Calculated properties

Task: estimate the PBEsol + Boltzmann transport with a constant mean free path result for NbIrSi [Pnma] (r2SCAN structure, axes b < a < c) (remark: the same calculation in r2SCAN missed its lab check; a component's sign depends on the scattering that is assumed).
Answer: normal Hall coefficient at 295 K (low field along a, negative for n-type conduction) 1.78 ×10⁻¹⁰ m³/C, weak-field ordinary Hall coefficient at 295 K with the magnetic field along the b axis 2.19 ×10⁻¹⁰ m³/C, 295 K low-field ordinary Hall coefficient (B along c, electrons negative, holes positive) -12.1 ×10⁻¹⁰ m³/C and orientationally averaged weak-field ordinary Hall coefficient at 295 K -2.70 ×10⁻¹⁰ m³/C

Q: What does HSE06 (partly with r²SCAN force constants) + T-matrix and Boltzmann transport give for Na at an interstitial site in zinc-blende GaAs (charge +1, no free-carrier scattering) (remark: the same calculation in r2SCAN missed its lab check on dopants that give free carriers; the defect's scattering is probably a little low)?
A: The lattice thermal conductivity at 300 K for a defect concentration of 1 × 10¹⁷ cm⁻³ is 46.2 W m⁻¹ K⁻¹, the phonon thermal conductivity at 300 K and a defect density of 1 × 10¹⁸ cm⁻³ is 46.0 W m⁻¹ K⁻¹, the lattice thermal conductivity at 300 K for a defect concentration of 1 × 10¹⁹ cm⁻³ is 44.1 W m⁻¹ K⁻¹, the lattice thermal conductivity (LTC) with 1 × 10^20 defects/cm^3 at T = 300 K is 34.3 W m⁻¹ K⁻¹ and the lattice thermal conductivity κL (300 K, 1e21 defects/cm³) is 18.4 W m⁻¹ K⁻¹.

Q: What does PBEsol on HSE06 geometries give for the H-H pair (H_i–H_i) in rutile TiO2 (charge +1, spin 1/2, about C1 symmetry, nucleus: O with 3 Ti at 1.89 to 2.04 Å and 1 H at 2.01 Å, 2.04 Å from the atom with the most spin) (remark: this charge is never the stable one)?
A: The a_iso(¹⁷O) is 3.75 MHz, the anisotropic part b of the ¹⁷O hyperfine interaction (A∥ = a_iso + 2b) is -1.78 MHz, the quadrupolar coupling constant χ of oxygen-17 is -1.10 MHz and the net unpaired spin inside the atomic Voronoi polyhedron is 0.010 electrons.

Task: estimate the r²SCAN+rVV10 result for amorphous HfO2 with 6.7 OH per nm², after adsorbing 3.3 HF per nm² (1.20 nm² cell) (remark: a rebuilt layer, which a real surface needn't reach; from a provisional projection; one patch of a glass that a learned potential made).
Answer: ⟨ICOHP⟩ of intact O–Hf back bonds, before modification, surface O sites taking up 1 added H -4.98 eV and back-bond strength as mean ICOHP after modification, intact O–Hf bonds of surface O bonded to 1 added H -3.90 eV

Task: estimate the r²SCAN+rVV10 result for the removal of one surface atom as CF2(g) on F adsorbed on clean diamond C(100)-2×1 with unbuckled dimers, 7.9 atoms/nm² (1.01 nm² cell) (remark: not checked against measurements; an upper bound; r2SCAN+rVV10's magnetism here may be an artefact).
Answer: lowest removal energy found among the sites, with any ligands supplied by the surface 8.27 eV

Q: What does r²SCAN with HSE06 band edges give for a Sb atom occupying a W lattice site in WO3 [P2_1/c] (remark: this method missed its lab check on levels)?
A: The zero-phonon transition energy for electron capture by the q = 0 defect is 2.15 eV, the relaxation energy for electron capture in charge state 0 is 1.29 eV, the avg. phonon energy (e⁻ capture at q = 0) is 52 meV, the Huang–Rhys factor S (lower bound, electron capture, q = 0) is 24.6, the classical NMP barrier (e⁻ capture, initial charge state 0) is 0.14 eV and the 300 K emission peak width (FWHM) for capture of a CBM electron by the 0 charge state is 0.70 eV.

Task: estimate the HISS + one-dimensional multiphonon theory with HSE06 coupling result for Nb at an interstitial site in diamond cubic Si [Fd-3m] (net spin 3 μB at charge +2 and 2 μB at charge +1) (remark: such values missed their lab check badly, and real capture can be far faster).
Answer: direct MPE hole capture cross section at 300 K (initial charge +1) 3.5e-20 cm²

Task: estimate the HSE06 on r²SCAN geometries result for interstitial H at the Si core of the Frank partial of vacancy type in SiC [P6_3mc] (4H polytype, Burgers vector 1/4[0001], line along ⟨11-20⟩, fault plane (0001), lowest core structure found, one defect per 12.3 Å of line) (remark: not checked against measurements).
Answer: equilibrium charge state q at the dislocation core for EF = E_VBM + Eg/2 1 e, ground-state charge of the defect in bulk material away from the dislocation, EF at the middle of the band gap 1 e, ε(+1/0) − E_VBM,bulk at the core 1.67 eV, ε(0/-1) − E_VBM,bulk at the core 1.81 eV and (+1/-1) transition level above the bulk valence band maximum for the defect in bulk material 1.77 eV

Q: What does HSE06 on r²SCAN geometries give for heavily doped InAs (F-43m) with 3.12% substitution of As by C ([C] = 5.6×10²⁰ cm⁻³) (periodic array of neutral dopants, at the undoped r2SCAN+rVV10 lattice, no spin-orbit coupling) (remark: not checked against measurements)?
A: The doped-to-undoped band velocity ratio at the Fermi surface, corrected for supercell band folding is 0.98, the Bloch character of the unfolded band at the Fermi energy is 97 %, the C-derived fraction of the band at the Fermi level EF is 1.6 % and the projection of the pristine host band onto the atom the dopant replaces, at the Fermi surface is 2.3 %.

Task: estimate the r²SCAN+rVV10 result for an isolated W adatom on free-standing 1H-phase monolayer MoS2 with one S vacancy in the top surface, strained biaxially by +4% (tensile) (at the transition state for passing through).
Answer: E_def(sheet) 3.20 eV

Q: What does scalar-relativistic r²SCAN give for the isolated neutral Ne–Tl diatomic system (lowest electronic state found, spin-unrestricted)?
A: The expectation value of the total spin-squared operator S² at r = 2 Å is 0.75, the expectation value of the total spin-squared operator S² at r = 2.2 Å is 0.75, the expectation value of the total spin-squared operator S² at r = 2.4 Å is 0.75, the expectation value of the total spin-squared operator S² at r = 2.6 Å is 0.75, the expectation value of the total spin-squared operator S² at r = 2.8 Å is 0.75 and the expectation value of the total spin-squared operator S² at r = 3 Å is 0.75.

Q: What does RPBE ΔSCF on r²SCAN+rVV10 geometries give for a Mg atom (bonded to 5 C, and to 2 Ni and Si of the surface) of intact adsorbed MgCp2 on bare NiSi(010), in the setting Pnma, whose b is the shortest axis (coverage 0.89 per nm²) (remark: not checked against measurements; the thin slab distorts; the surface is metastable, as it has a lower form; partly dissociated, with a bond stretched by over 18%; at best metastable, as a reacted form is lower)?
A: The core-level Mg 2p3/2 binding-energy shift (relative to Mg bonded to 10 C in gaseous MgCp2, after adding the adsorbate-free surface's work function) is -1.55 eV.